First-principles data

According to transition-state theory on optB88-vdW//r²SCAN+rVV10, the reaction O-H* + MoCl5 → O-MoCl4* + HCl at a full inhibitor layer of trimethoxy(phenyl)silane (bound by SiPh(OMe)3 + H* → SiC8H11O2* + CH4O; 1.8 per nm²), less one molecule per cell, on a-Al2O3 (7.2 OH/nm²) (1.11 nm² surface unit cell, gas-phase pressure of 10 Pa) (remark: not checked against measurements; one patch of a glass that a learned potential made; the slab has a lower form; with estimated vibrations) has an Arrhenius activation energy referenced to the adsorbed state at 400 °C of 0.66 eV, a lg(k/s⁻¹) for the reaction starting from the adsorbed state, 400 °C of 8.3, a log10 of the rate constant of the reverse reaction in s⁻¹ at 400 °C of 8.7 and a base-10 logarithm of the reactive sticking coefficient, 400 °C of 0.0. According to transition-state theory on rev-vdW-DF2//r²SCAN+rVV10, the reaction Mo(NMe2)3* + H2 → MoH(NMe2)2* + HNMe2 on TiN(111), with a full layer of O in the places of the next N, and H on one O in three, carrying the product of O-H* + Mo(NMe2)4 → O-Mo(NMe2)3* + HNMe2 (0.93 nm² cell, gas at 10 Pa) (remark: not checked against measurements; the precursor's own reaction is doubtful) has an Arrhenius activation energy referenced to the adsorbed state at 250 °C of 1.65 eV, a lg(k/s⁻¹) for the reaction starting from the adsorbed state, 250 °C of -4.9, a log10 of the rate constant of the reverse reaction in s⁻¹ at 250 °C of 7.4 and a base-10 logarithm of the reactive sticking coefficient, 250 °C of -17.7.